compound, system, functional, remark, result
TiBr4* + AlH2* ⟶ AlH2Br* + TiBr3* step at the Al-terminated γ-TiAl (110) slab, -, rev-vdW-DF2, this method puts whole depositions too far uphill; a bond is so stretched that an adsorbate may be little more than its pieces, energy of reaction with all species adsorbed separately -0.15 eV
reaction BC* → B* + C* on Al-terminated θ-CuAl2(001), -, RPBE//rev-vdW-DF2, not checked against measurements, energy of reaction with all species adsorbed separately 0.45 eV
CHCH2CHC(ads) → CCH2CHC(ads) + H(ads) on the Ru(0001) surface, -, optB88-vdW//rev-vdW-DF2, not checked against measurements, energy of reaction with all species adsorbed separately -0.41 eV
Si(001)-(2×1) with all other surface sites capped by H, "reaction Si2H5* → SiH* + SiH4(g) (elimination from an adsorbed fragment; the group's SiH3 leaves with one of its own H atoms) at the two atoms of one dimer (Ge-Si2H5 and Ge-H), A = 2.36 nm² per surface cell", rev-vdW-DF2//r2SCAN+rVV10, not checked against measurements, "energy change of reaction, final state = separated products 1.81 eV; ΔE_rxn (adsorbed products, before desorption) 1.68 eV; product desorption energy 0.13 eV"
the reaction SiH2Br* → SiH2* + Br* on Mo(110), -, rev-vdW-DF2, not checked against measurements, energy of reaction with all species adsorbed separately -1.19 eV
"W (110), bare", "reaction Mo(MeCp)(CO)2(NO) → Mo(MeCp)(CO)(NO)* + CO* (Mo(MeCp)(CO)2(NO) = dicarbonyl(methylcyclopentadienyl)(nitrosyl)molybdenum), A = 1.13 nm² per cell", r2SCAN+rVV10, not checked against measurements, ΔE_rxn (separated reactants → adsorbed products) -7.12 eV
amorphous SiO2 with 4.1 OH/nm², "reaction O-H* + SiH(NMe2)3 → O-SiH(NMe2)2* + HNMe2 (SiH(NMe2)3 = tris(dimethylamino)silane) at a full inhibitor layer of (dimethylamino)trimethylsilane (bound by SiMe3(NMe2) + H* → SiC3H9* + C2H7N; 2.8 per nm²), A = 1.45 nm² per cell", HSE06-D3(BJ)//r2SCAN+rVV10, not checked against measurements; one patch of a glass that a learned potential made; the by-product is still bonded; the slab has a lower form, ΔE_rxn from separated reactants to the byproduct-bound intermediate 1.44 eV
the reaction Al(CH3)* → Al* + CH3* on Co(0001), -, rev-vdW-DF2, this method puts whole depositions too far uphill, energy of reaction with all species adsorbed separately 0.52 eV
"loss of one H atom from adsorbed CH3CCH2 to the Ni/Si-terminated NiSi(111) surface, leaving CH3CCH* and H*", -, optB88-vdW//rev-vdW-DF2, not checked against measurements, energy of reaction with all species adsorbed separately 0.17 eV
Langmuir–Hinshelwood reaction between TiBr2* and H* giving TiBr* and HBr* on Si-terminated TiSi(210) (axis convention b < c < a), -, r2SCAN+rVV10//rev-vdW-DF2, this method puts whole depositions too far uphill, energy of reaction with all species adsorbed separately 2.27 eV
c-[CH(O)CHCH2CH2CHCH]* + O* → c-[CH(O)CHCH2CHCHCH]* + OH* on Ir(211), -, rev-vdW-DF2, not checked against measurements, energy of reaction with all species adsorbed separately -0.47 eV
"cleavage of bromine from surface-bound SiHBr, with SiH and Br both staying adsorbed, on tetragonal WSi2(112) terminated by silicon", -, RPBE//rev-vdW-DF2, not checked against measurements; the surface itself rearranges, energy of reaction with all species adsorbed separately -0.35 eV
(01-12) GaF3 at the fivefold site, "ligand transfer F* + SiCl2(CH3)2 → Cl* + SiFCl(CH3)2, which hands Cl to a top Ga atom (originally bonded to 5 F), surface area of 2.01 nm² per cell", ωB97M-V//r2SCAN+rVV10, not checked against measurements; the ligand ends on another atom, ΔE (separated reactants → separated products) -0.72 eV; E_des of the gaseous product 0.92 eV
amorphous Si3N4 with 4.3 NH2 and 4.3 NH per nm², "reaction N-H* + Ru(EtCp)2 → N-Ru(EtCp)* + EtCpH (Ru(EtCp)2 = bis(ethylcyclopentadienyl)ruthenium) at a full inhibitor layer of HCOOH (bound by HCOOH + NH2* → CHO2* + NH3; 4.3 per nm²), less one molecule per cell,, 1.16 nm² cell", optB88-vdW//r2SCAN+rVV10, not checked against measurements; its edge-sharing tetrahedra may be unusually reactive; one patch of a glass that a learned potential made; the slab has a lower form, ΔE_rxn (separated reactants → adsorbed products) 0.55 eV
"monoclinic ZrO2(-111), hydroxylated (4.5 bridging OH per nm²)", "reaction O-H* + Ru(chd)(CO)3 → O-Ru(CO)3(chd·H)* (Ru(chd)(CO)3 = tricarbonyl(1,3-cyclohexadiene)ruthenium), A = 1.33 nm² per cell", ωB97M-V//r2SCAN+rVV10, not checked against measurements, ΔE_rxn (separated reactants → adsorbed products) -0.22 eV
reaction Al(N(CH3)2)(EtCp)* → Al(N(CH3)2)* + (EtCp)* on Al/Co-terminated CoAl(110), -, rev-vdW-DF2, this method puts whole depositions too far uphill, energy of reaction with all species adsorbed separately -0.13 eV
chain-C6(ad) → CCCC(ad) + C2(ad) on the Si termination of NiSi2(111), chain-C6: a chain of bare carbon atoms, r2SCAN+rVV10//rev-vdW-DF2, not checked against measurements; the surface itself rearranges, energy of reaction with all species adsorbed separately 1.03 eV
splitting of surface-bound (CH3)3CNH into surface-bound (CH3)3CN and one hydrogen adatom on the molybdenum/silicon-terminated (110) face of tetragonal MoSi2, -, r2SCAN+rVV10//rev-vdW-DF2, not checked against measurements, energy of reaction with all species adsorbed separately -0.69 eV
"Cu2O(100) with a bridging OH density of 5.6 nm⁻², as a model of the native oxide on Cu", "reaction O-H* + Mo(cht)(CO)3 → O-Mo(CO)3(cht·H)* (Mo(cht)(CO)3 = tricarbonyl(cycloheptatriene)molybdenum), A = 1.43 nm² per cell", optB88-vdW//r2SCAN+rVV10, not checked against measurements, ΔE_rxn (separated reactants → adsorbed products) -0.63 eV
amorphous InGaZnO4 with a surface OH density of 6.9 nm⁻², "reaction O-H* + BCl3 → O-BCl2* + HCl (first ligand exchange), in-plane supercell area of 1.16 nm²", rev-vdW-DF2//r2SCAN+rVV10, not checked against measurements; one patch of a glass that a learned potential made; other bonds change too, reaction energy with reactants and products at infinite separation -0.90 eV
RhCl(PF3)2* → RhCl(PF3)* + PF3* on Rh(111), -, rev-vdW-DF2, this method puts whole depositions too far uphill, energy of reaction with all species adsorbed separately -0.41 eV
"loss of one N atom from adsorbed CH2N to the Al/Ni-terminated NiAl(110) surface, leaving CH2* and N*", -, r2SCAN+rVV10//rev-vdW-DF2, not checked against measurements, energy of reaction with all species adsorbed separately 0.57 eV
the reaction Ti(CH3)2* + H* → Ti(CH3)* + CH4* on Al-terminated Al3Ti(110), -, RPBE//rev-vdW-DF2, this method puts whole depositions too far uphill, energy of reaction with all species adsorbed separately -0.22 eV
amorphous HfO2 with 6.7 OH/nm², "reaction O-H* + Hf(NMe2)4 → O-Hf(NMe2)3* + HNMe2 (Hf(NMe2)4 = tetrakis(dimethylamido)hafnium) at a full inhibitor layer of butanethiol (bound by BuSH + OH* → C4H9S* + H2O; 3.3 per nm²), less one molecule per cell,, A = 1.19 nm² per cell", ωB97M-V//r2SCAN+rVV10, not checked against measurements; one patch of a glass that a learned potential made; the separated products may be too high, reaction energy between isolated reactants and isolated products -1.72 eV